Computed values

PBEsol predicts that the (100) surface plane of Sr₂Fe₂OSe₂F₂ [I4/mmm] (8.0 Å thick layer) has a workfunction of 3.46 eV.
r²SCAN+rVV10 gives the (112̄0) surface plane of MnPbTeO₆ [P312] (7.7 Å thick layer) (remark: not the ground state) an electron affinity (EA) of 5.12 eV.
r²SCAN predicts that SiGe2 [C2221] has a volume of 19.9 A^3/atom.
HSE06 gives the (100) surface of ScMnRuSi2 [I-4m2] (5.8 Å film) a workfunction of 4.36 eV.
r²SCAN gives the (100) surface plane of CaLaZn [I4mm] (7.2 Å thick layer) a mean nearest-neighbor separation of 3.081 angstrom, a distance between the top and bottom atomic planes of the slab of 5.559 angstrom and a minimum atomic pair distance r_min of 3.007 angstrom.
r²SCAN gives the (100) surface of SrAuZn2Sn [I4mm] (8.9 Å film) (remark: doubtful) a N(E) within ~0.2 eV of EF of 0.329 states/eV per atom.
PET-OMat-S (machine-learned potential) predicts that MgLaAg₂ [P6₃/mmc] has a formation energy from the elements of -0.31 eV/atom.
PBEsol predicts that ordered Pb₂BiI₀.₂₅Br₀.₇₅ [R3̄m] has a volume of 34.0 A^3/atom.
r²SCAN gives neutral Sn_Ge (next to 6 Se) in ordered Sn₀.₅Ge₀.₅S₀.₇₅Se₁.₂₅ [P3m1] (36-atom supercell, referenced to the pure elements) (remark: doubtful: it includes the strain energy of another functional's geometry) a defect formation enthalpy ΔHf of -0.68 eV.
HSE06 gives neutral Ga_Se (next to 1 Ga and 3 In) in ordered In₁.₅Ga₁.₅Se₄ [R3̄m] (28-atom supercell, referenced to the pure elements) (remark: doubtful: it includes the strain energy of another functional's geometry) a defect formation enthalpy ΔHf of 1.44 eV.
TM gives K₂Hg₂SO₃Cl₄ [P2₁/m] (remark: doubtful: it includes the strain energy of another functional's geometry) a formation energy from the elements of -1.33 eV/atom.
SevenNet-0 (machine-learned potential) gives neutral v_Br (next to 1 Mn and 2 V) in V₂MnBr₆ [C2/m] (27-atom supercell, referenced to the pure elements) (remark: not the ground state; doubtful: it includes the strain energy of another functional's geometry) a defect formation enthalpy ΔHf of 2.61 eV.